Simulation summary

Task: estimate the DFT (r2SCAN) result for a Zn atom (with a share of the trapped electrons; neighbours O at 1.99 and 2.04 Å; nearest metal Zn at 2.38 Å; 2.75 Å from the defect) at interstitial H (charge -1; as a hydroxyl; nearest metals Ga at 2.4 Å, Zn at 2.6 Å, Zn at 2.7 Å, Zn at 3.1 Å and Ga at 3.2 Å) in amorphous Ga-Zn-O with Ga:Zn = 2:1 (remark: a learned potential made the glass; metals trap two of the electrons).
Answer: gain of s electrons in the atom's sphere (relative to the same atom without the defect) 0.19

Q: What does DFT (r2SCAN) give for a Ga atom (with a share of the trapped electrons; neighbours O at 1.86, 1.90, 1.99 and 2.11 Å; nearest metal In at 2.65 Å; 3.57 Å from the defect) at interstitial H (charge -1; as a hydroxyl; nearest metals Zn at 2.6 Å, Zn at 2.6 Å, Zn at 2.6 Å, Ga at 2.7 Å and Zn at 2.7 Å) in amorphous mixed oxide of indium, gallium and zinc in the atomic proportions 1:3:6 (remark: a learned potential made the glass; metals trap two of the electrons, and in HSE06 such forms are almost never as stable as charge +1; includes a lasting rearrangement of the glass)?
A: The gain of s electrons in the atom's sphere (relative to the same atom without the defect) is 0.07.

Q: What does DFT (r2SCAN) give for an In atom (with a share of the trapped electrons; neighbours O at 2.08, 2.16 and 2.24 Å; nearest metal Zn at 2.68 Å; 1.25 Å from the defect) at an O vacancy (charge 0; the missing O was bonded to 2 In and 2 Zn; nearest metals In at 1.2 Å, Zn at 2.0 Å, In at 2.5 Å, Zn at 2.7 Å and Zn at 3.6 Å) in amorphous In-Zn-O with In:Zn = 1:5 (remark: a learned potential made the glass)?
A: The gain of s electrons in the atom's sphere (relative to the same atom without the defect) is 0.20.

Q: What does DFT (r2SCAN) give for an In atom (with a share of the trapped electrons; neighbours O at 2.22, 2.26 and 2.29 Å; H at 2.09 Å; nearest metal Zn at 2.74 Å; 2.09 Å from the defect) at an O vacancy holding one H (charge -1; as H on metal; the missing O was bonded to 1 In, 1 Ga and 1 Zn; nearest metals Ga at 1.7 Å, In at 2.2 Å, Zn at 2.4 Å, Zn at 3.1 Å and Zn at 3.2 Å) in amorphous mixed oxide of indium, gallium and zinc in the atomic proportions 1:1:2 (remark: a learned potential made the glass; it may ionize in a larger cell; metals trap two of the electrons, and in HSE06 such forms are almost never as stable as charge +1)?
A: The gain of s electrons in the atom's sphere (relative to the same atom without the defect) is 0.21.

Q: What does DFT (r2SCAN) give for a Ga atom (with a share of the trapped electrons; neighbours O at 1.92, 1.94 and 1.97 Å; nearest metal Zn at 2.41 Å; 1.82 Å from the defect) at an O vacancy holding one H (charge -1; as H on metal; the missing O was bonded to 1 In, 1 Ga and 1 Zn; nearest metals Ga at 1.8 Å, Zn at 1.9 Å, Zn at 2.5 Å, In at 2.7 Å and Ga at 3.6 Å) in amorphous mixed oxide of indium, gallium and zinc in the atomic proportions 2:1:2 (remark: a learned potential made the glass; it may ionize in a larger cell; metals trap two of the electrons, and in HSE06 such forms are almost never as stable as charge +1)?
A: The gain of s electrons in the atom's sphere (relative to the same atom without the defect) is 0.14.

Task: estimate the DFT (r2SCAN) result for an In atom (with a share of the trapped electrons; neighbours O at 2.09, 2.22, 2.26, 2.45 and 2.47 Å; nearest metal Zn at 2.65 Å; 5.4 Å from the defect) at an O vacancy holding one H (charge -1; as H on metal; the missing O was bonded to 1 Ga and 3 Zn; nearest metals Ga at 1.8 Å, Zn at 1.9 Å, Zn at 2.5 Å, Zn at 2.9 Å and Zn at 3.3 Å) in amorphous mixed oxide of indium, gallium and zinc in the atomic proportions 2:1:3 (remark: a learned potential made the glass; it may ionize in a larger cell; metals trap two of the electrons, and in HSE06 such forms are almost never as stable as charge +1).
Answer: gain of s electrons in the atom's sphere (relative to the same atom without the defect) 0.14

Task: estimate the DFT (r2SCAN) result for an In atom (with a share of the trapped electrons; neighbours O at 2.05, 2.13, 2.18 and 2.19 Å; nearest metal Zn at 2.84 Å; 6.68 Å from the defect) at interstitial H (charge -1; as a hydroxyl; nearest metals Zn at 2.5 Å, Zn at 2.5 Å, Zn at 2.5 Å, Zn at 2.8 Å and Ga at 3.2 Å) in amorphous mixed oxide of indium, gallium and zinc in the atomic proportions 1:1:4 (remark: a learned potential made the glass; it may ionize in a larger cell; metals trap two of the electrons, and in HSE06 such forms are almost never as stable as charge +1).
Answer: gain of s electrons in the atom's sphere (relative to the same atom without the defect) 0.07

Q: What does DFT (r2SCAN) give for a Ga atom (with a share of the trapped electrons; neighbours O at 1.80 and 1.90 Å; H at 2.14 Å; nearest metal Zn at 2.35 Å; 1.85 Å from the defect) at an O vacancy holding one H (charge -1; as H on metal; the missing O was bonded to 2 Ga and 1 Zn; nearest metals Ga at 1.8 Å, Ga at 1.8 Å, Zn at 2.4 Å, Zn at 3.0 Å and Zn at 3.3 Å) in amorphous Ga-Zn oxide (Ga:Zn = 1:1) (remark: a learned potential made the glass; metals trap two of the electrons)?
A: The gain of s electrons in the atom's sphere (relative to the same atom without the defect) is 0.21.

Q: What does DFT (r2SCAN) give for a Ga atom (with a share of the trapped electrons; neighbours O at 1.86, 1.90 and 1.94 Å; nearest metal Ga at 2.48 Å; 3.92 Å from the defect) at interstitial H (charge -1; as a hydroxyl; nearest metals Ga at 2.4 Å, Ga at 2.5 Å, Ga at 2.5 Å, Ga at 2.7 Å and Ga at 2.9 Å) in amorphous Ga-Zn oxide (Ga:Zn = 5:1) (remark: a learned potential made the glass; metals trap two of the electrons; includes a lasting rearrangement of the glass)?
A: The gain of s electrons in the atom's sphere (relative to the same atom without the defect) is 0.09.

Task: estimate the DFT (r2SCAN) result for an In atom (with a share of the trapped electrons; neighbours O at 2.20, 2.22, 2.30, 2.41 and 2.42 Å; nearest metal In at 2.84 Å; 1.85 Å from the defect) at an O vacancy with one H 2.1 Å away (charge -1; as H on metal; the missing O was bonded to 3 In; the metals nearest to the vacant site are In at 1.6 Å, In at 1.8 Å, In at 2.1 Å, In at 3.6 Å and In at 3.8 Å) in amorphous In2O3 (remark: a learned potential made the glass; it may ionize in a larger cell; metals trap two of the electrons, and in HSE06 such forms are almost never as stable as charge +1).
Answer: gain of s electrons in the atom's sphere (relative to the same atom without the defect) 0.15

Q: What does DFT (r2SCAN) give for an In atom (with a share of the trapped electrons; neighbours O at 2.15, 2.17, 2.23 and 2.23 Å; nearest metal In at 2.78 Å; 4.21 Å from the defect) at interstitial H (charge -1; as a hydroxyl; nearest metals Ga at 2.3 Å, Zn at 2.5 Å, In at 2.6 Å, In at 2.8 Å and Zn at 2.8 Å) in amorphous mixed oxide of indium, gallium and zinc in the atomic proportions 3:1:2 (remark: a learned potential made the glass; it may ionize in a larger cell; metals trap two of the electrons, and in HSE06 such forms are almost never as stable as charge +1)?
A: The gain of s electrons in the atom's sphere (relative to the same atom without the defect) is 0.14.

Q: What does DFT (r2SCAN) give for an In atom (with a share of the trapped electrons; neighbours O at 2.07, 2.19, 2.25, 2.29 and 2.43 Å; nearest metal In at 2.86 Å; 2.15 Å from the defect) at an O vacancy holding one H (charge -1; as H on metal; the missing O was bonded to 3 In and 1 Ga; nearest metals In at 1.9 Å, Ga at 2.1 Å, In at 2.1 Å, In at 2.6 Å and In at 3.3 Å) in amorphous In-Ga-O with In:Ga = 2:1 (remark: a learned potential made the glass; the structure isn't a minimum in HSE06; it may ionize in a larger cell; metals trap two of the electrons, and in HSE06 such forms are almost never as stable as charge +1)?
A: The gain of s electrons in the atom's sphere (relative to the same atom without the defect) is 0.08.